Computed values

r2SCAN run on amorphous InGaZnO4 generated with a cooling rate of 3 K/ps, O atom (bonded to 1 In, 1 Ga and 2 Zn; 3.06 Å from the defect) at interstitial H (charge +1; as a hydroxyl; nearest metals Ga at 2.5 Å, In at 2.7 Å, Ga at 2.9 Å, In at 3.1 Å and Zn at 3.1 Å) (remark: such values missed their lab check; a learned potential made the glass) finished: quadrupole coupling C_Q of ¹⁷O = -2.40 MHz, field-gradient asymmetry η = 0.54
LDA run on vacancy-compensated Tb-doped HfO2 (monoclinic, P21/c) with 6.25% Tb on cation sites and 1.56% vacancies on O sites, unstressed, disorder represented by a single Hf30Tb2O63 quasirandom cell (remark: not checked against measurements) finished: energy relative to the polar Pca21 phase = -36.3 meV per formula unit
r²SCAN on r²SCAN+rVV10 geometries run on bare Mo(110), C atom (bonded to H, 2 C and Mg; one of 2 alike) of intact adsorbed MgCp2, coverage 0.89 per nm² (remark: partly dissociated, with a bond stretched by over 18%) finished: Bader charge of C (ground state) = -0.27 e, adsorbate's gain of Bader electrons with the core hole (which overstates the charge transfer) = 0.87, range of the initial-state C 1s shifts over the like atoms (highest less lowest) = 0.13 eV
rev-vdW-DF2//r²SCAN+rVV10 run on clean (0001)-oriented surface of La2O3 in the hexagonal phase, reaction La* + 3 Hacnac(g) → La vacancy holding 3 H + La(acnac)3(g) (acnac = 4-iminopent-2-en-2-olate) at a top La atom (originally bonded to 6 O), simulation cell with a 1.20 nm² cross-section parallel to the surface (remark: r2SCAN+rVV10 missed its lab check on which materials etch) finished: overall reaction energy per atom removed = -0.54 eV
r2SCAN run on GaAlAs2 (P-4m2) with Si on 6.25% of the Al sites (6.8×10²⁰ cm⁻³), ordered alloy, periodic array of neutral dopants, at the undoped r2SCAN lattice, no spin-orbit coupling (remark: the same calculation in HSE06 missed its lab check; the sampled k-points may miss some valleys) finished: rise of the absorption edge (undoped host with as many electrons in jellium) = 0.365 eV, optical effective mass (undoped host with as many electrons in jellium) = 0.329 m_e, unscreened plasma energy (undoped host with as many electrons in jellium) = 1.69 eV
r²SCAN on HSE06 geometries run on zinc-blende GaP (F-43m), Pt on Ga's site, charge +1, spin 1, about Cs symmetry, nucleus: P with 4 Ga at 2.35 to 2.36 Å, 5.96 Å from the atom with the most spin, mean of 2 alike (remark: the ground state is unsure) finished: net spin on the atom (in its Voronoi cell) = 0.038 electrons
r2SCAN run on amorphous indium gallium oxide with an atomic In:Ga ratio of 1:5, O atom (neighbours Ga at 1.87 Å (which has 4 O), Ga at 1.88 Å (5 O), Ga at 1.90 Å (3 O); 2.64 Å from the defect) at interstitial H (charge -1; as H on metal; nearest metals Ga at 1.5 Å, Ga at 3.0 Å, Ga at 3.0 Å, Ga at 3.2 Å and Ga at 3.3 Å) (remark: not checked against measurements; a learned potential made the glass; usually not the lowest form at this charge; without the cell's charged background, about 0.2 eV higher per unit of positive charge; with the core hole its sign may differ) finished: initial-state O 1s binding-energy shift (relative to its element's mean in the defect-free film) = 0.02 eV, initial-state O 1s binding-energy shift (relative to the same atom without the defect) = -0.61 eV
transition-state theory on r²SCAN+rVV10 run on individual Ag atom on an uncovered InAs(110) substrate (remark: this method missed its lab check on barriers; the program warned about an electronic state) finished: rate per path of hopping in the second easiest direction (25 °C) = 0.0030 s⁻¹, rate per path of hopping in the second easiest direction (100 °C) = 2.6 s⁻¹, rate per path of hopping in the second easiest direction (250 °C) = 5900 s⁻¹, rate per path of hopping in the second easiest direction (400 °C) = 430000 s⁻¹
HSE06 on r²SCAN+rVV10 geometries run on polar orthorhombic (Pca21) ZrO2 with Ca on 3.12% of the cation sites and W on 3.12% of the cation sites, 0 GPa, one Zr30CaWO64 quasirandom supercell, spatially uniform +P to −P switching, cross-plane oxygen motion through Pbcm (remark: not checked against measurements) finished: switching barrier = 162.0 meV per formula unit
HSE06 run on interstitial H in amorphous In-Zn oxide (In:Zn = 5:1), mean over 15 sites with 2 In around the site, Fermi level at the conduction band minimum, against ½H2 (remark: a learned potential made the glass; not checked against measurements) finished: formation energy (charge -1, counting only the hydride at -1) = 1.49 eV
r²SCAN+rVV10 run on near-interface Si dangling bond with two O and one Si back-bonds at SiO2 on Si(111), 1.4 Å into the amorphous SiO2 from interface 1, total charge 0, reaction: Si• + H2O → Si-OH + H (remark: one path at one site in one model; the bonds that change differ from those named; the released atom ends up bonded, not free; an end point may not be fully relaxed; only one step of a longer route, starting from an intermediate; not checked against measurements) finished: reverse barrier = 0.67 eV
r2SCAN run on amorphous indium zinc oxide with an atomic In:Zn ratio of 1:1, Zn atom (bonded to 4 O; 3.46 Å from the defect) at an O vacancy (charge 0; the missing O was bonded to 1 In and 2 Zn; nearest metals Zn at 1.7 Å, In at 1.8 Å, Zn at 2.3 Å, Zn at 3.4 Å and Zn at 3.5 Å) (remark: not checked against measurements; a learned potential made the glass; the structure isn't a minimum in HSE06; with the core hole its sign may differ) finished: initial-state Zn 1s binding-energy shift (relative to its element's mean in the defect-free film) = 0.38 eV, initial-state Zn 1s binding-energy shift (relative to the same atom without the defect) = 0.06 eV